First-principles data

Calculations on the gas-phase reaction CH3C(O)OH + cyclo[OSiH2OSiH2OSiH2OSiH2] → CH3C(O)OSiH2OSiH2OSiH2OSiH2OH (second reactant: a molecular model of a siloxane ring of four Si; surface modeled: silica) with PBE0-D3(BJ)//ωB97X-D3(BJ) (remark: not checked against measurements) yield a ΔH$_r$(T = 298 K) of -7.6 kJ mol⁻¹.

Calculations on the gas-phase reaction Si(OCH3)3(CH2CH2CH3) + cyclo[NHSiH2NHSiH2] → Si(OCH3)2(CH2CH2CH3)(cyclo[NSiH2NHSiH2]) + CH3OH (second reactant: a molecular model of a silazane ring of two Si; surface modeled: silicon nitride) with PBE0-D3(BJ)//ωB97X-D3(BJ) (remark: not checked against measurements; a structure keeps a stray imaginary mode) yield a ΔH$_r$(T = 298 K) of 8.8 kJ mol⁻¹.

With CCSD(T)//PBE0-D3(BJ), we obtain for the gas-phase reaction SnF4 + NH3 → SnF3(NH2) + HF (remark: not checked against measurements) a 298 K reaction enthalpy of 15.8 kJ mol⁻¹.

Calculations on the gas-phase reaction WO3 → WO2 + O with ωB97M-V//PBE0-D3(BJ) (remark: not checked against measurements; spin-contaminated) yield a ΔH$_r$(T = 298 K) of 574.9 kJ mol⁻¹.

With ωB97M-V//PBE0-D3(BJ), we obtain for the gas-phase reaction SbH2(NEtMe) → SbH + HNEtMe (remark: not checked against measurements) a 298 K reaction enthalpy of 69.2 kJ mol⁻¹, a Gibbs energy change on reaction at 298 K and 1 bar of 25 kJ mol⁻¹, a Gibbs energy change on reaction at 500 K and 1 bar of -5 kJ mol⁻¹ and a Gibbs energy change on reaction at 700 K and 1 bar of -34 kJ mol⁻¹.

With r²SCAN-D4//ωB97X-D3(BJ), we obtain for the gas-phase oxidative addition Ru(CH3)Cp(CO) + HI → RuH(CH3)CpI(CO) (remark: the same calculation in ωB97M-V missed its lab check on transition metals' reaction enthalpies) a ΔH$_r$(T = 298 K) of -150.6 kJ mol⁻¹.

With r²SCAN-D4//ωB97X-D3(BJ), we obtain for the gas-phase reaction CoCp(CO)2 + C6H5OH → Co(OC6H5)(CO)2 + CpH (second reactant: a molecular model of a phenolic hydroxyl; surface modeled: an oxidised carbon mask, or a resist) (remark: not checked against measurements; a ground state's spin is unsure) a ΔH$_r$(T = 298 K) of 159.7 kJ mol⁻¹.

With ωB97M(2)//PBE0-D3(BJ), we obtain for the gas-phase reaction RuH2(PF3)4 → RuH(PF3)4 + H (remark: not checked against measurements) a ΔH$_r$(T = 298 K) of 326.2 kJ mol⁻¹.

With r²SCAN-D4//PBE0-D3(BJ), we obtain for the gas-phase reaction SiH3(OSiH3) → SiH2 + SiH3(OH) (remark: not checked against measurements) a 298 K reaction enthalpy of 344.3 kJ mol⁻¹.

With ωB97M-V//PBE0-D3(BJ), we obtain for the gas-phase reaction AlMe2(OiPr) → AlHMe2 + Me2CO (remark: not checked against measurements) a 298 K reaction enthalpy of 188.9 kJ mol⁻¹, a Gibbs energy change on reaction at 298 K and 1 bar of 138 kJ mol⁻¹, a Gibbs energy change on reaction at 500 K and 1 bar of 101 kJ mol⁻¹ and a Gibbs energy change on reaction at 700 K and 1 bar of 65 kJ mol⁻¹.

With ωB97M(2)//PBE0-D3(BJ), we obtain for the gas-phase reaction Al(CH3CH(CH2)CH3)2(dmap) → Al(CH3CH(CH2)CH3)2 + dmap (dmap: 1-dimethylamino-2-propoxide) (remark: not checked against measurements) a ΔH$_r$(T = 298 K) of 584.6 kJ mol⁻¹.

With ωB97M-V//ωB97X-D3(BJ), we obtain for the gas-phase ligand-exchange reaction InCl$_3$ + Zn(C$_2$H$_5$)$_2$ → In(C$_2$H$_5$)Cl$_2$ + Zn(C$_2$H$_5$)Cl (remark: not checked against measurements) a ΔH$_r$(T = 298 K) of -66.4 kJ mol⁻¹, a reaction free energy ΔG at 100 °C and 1 bar of -70.1 kJ mol⁻¹, a reaction free energy ΔG at 200 °C and 1 bar of -70.9 kJ mol⁻¹, a reaction free energy ΔG at 300 °C and 1 bar of -71.8 kJ mol⁻¹ and a reaction free energy ΔG at 400 °C and 1 bar of -72.6 kJ mol⁻¹.

Calculations on the gas-phase oxidative addition Ir(C2H4)(acac) + H2 → IrH2(C2H4)(acac) (acac: acetylacetonate) with ωB97M-V//ωB97X-D3(BJ) (remark: this method missed its lab check on transition metals' reaction enthalpies) yield a ΔH$_r$(T = 298 K) of -174.4 kJ mol⁻¹, a reaction free energy ΔG at 100 °C and 1 bar of -128.7 kJ mol⁻¹, a reaction free energy ΔG at 200 °C and 1 bar of -116.3 kJ mol⁻¹, a reaction free energy ΔG at 300 °C and 1 bar of -103.8 kJ mol⁻¹ and a reaction free energy ΔG at 400 °C and 1 bar of -91.3 kJ mol⁻¹.

With PW6B95-D3(BJ)//ωB97X-D3(BJ), we obtain for the gas-phase reaction CH3C(O)OH + Si(OCH3)(OSiH3)3 → CH3OH + Si(OSiH3)3(OC(O)(CH3)) (second reactant: a molecular model of a methoxy group; surface modeled: silica) (remark: not checked against measurements) a ΔH$_r$(T = 298 K) of 0.4 kJ mol⁻¹.

With PBE0-D3(BJ)//ωB97X-D3(BJ), we obtain for the gas-phase protolysis TiF4 + H2O2 → Ti(OOH)F3 + HF (remark: the same calculation in ωB97M-V missed its lab check on transition metals' reaction enthalpies) a ΔH$_r$(T = 298 K) of 23.0 kJ mol⁻¹.

With CCSD(T)//PBE0-D3(BJ), we obtain for the gas-phase reaction Ti(N(CH3)2)2Cl2 → Ti(N(CH3)2)Cl2 + N(CH3)2 (remark: not checked against measurements) a ΔH$_r$(T = 298 K) of 330.7 kJ mol⁻¹.